First-principles data

SiSn in P3m1, -1.5% biaxial strain in the (0001) plane; HSE06 hybrid DFT; calculated band gap: 0.8 eV